Calculated properties

formula; symmetry; system; method; remark; result
W3TiSi5; Cm; -; SevenNet-l3i5 (machine-learned potential); -; cell volume per atom 14.1 Å³ per atom
PtSSe; C2/m; biaxially strained by -1.6% in the (001) plane; DFT (LDA); doubtful; electronic DOS in a window of about ±0.2 eV centered on the Fermi energy 0.191 states/eV per atom
ordered Sn0.25Ge0.75O2; C2/m; -; RPBE; -; effective mass of electrons 0.24 m₀
TiRu2IrO8; P2/m; uniaxial ε_[100] = +1.6%, ε_⊥ = 0; DFT-PBE; -; "electronic DOS in a window of about ±0.4 eV centered on the Fermi energy 0.615 states/eV per atom; energy difference ΔE with respect to the unstrained lattice 2.211 meV atom⁻¹; uniaxial stress (+ tensile, − compressive) 4.468 GPa"
YLuRu6C4; P6/mmm; +1.5% biaxial strain in the (0001) plane; DFT (r2SCAN); -; strain perpendicular to the (0001) plane -0.877 %
BaPbZr2O6; P4/mmm; -; DFT (LDA); doubtful; effective mass of electrons 0.90 m₀
SrSn2; P6/mmm; in the SrGa2 lattice; DFT-PBEsol; doubtful; Fermi-surface average of v_F 6.297 10⁵ m/s
ZnNiO2; C2/m; -; DFT-PBE; not the ground state; calculated E_gap 0.48 eV
MnFeTe2; P-3m1; +0.5% uniaxial strain along [0001]; CHGNet 0.3.0 (machine-learned potential); -; cell volume per atom 19.8 Å³ per atom
InGa3Sb2P6; P-4m2; -; PET-OMAD-S (machine-learned potential); -; heat of formation 0.02 eV atom⁻¹
In3P2Sb; P3m1; -; DFT-PBEsol; -; single-crystal elastic constant C44 20.92 GPa
Cu2Ag5In3; Pm; +3% biaxial strain in the (001) plane; DFT (r2SCAN); -; electronic DOS in a window of about ±0.2 eV centered on the Fermi energy 0.318 states/eV per atom